Simulation summary

## the reaction MoF5(g) + 5/3 NH3(g) → Mo(s) + 5/6 N2(g) + 5 HF(g)
ωB97M-V with measured sublimation enthalpies results
remark: this method missed its lab check
change in enthalpy on reaction, ΔH, at 298 K: 0.35 eV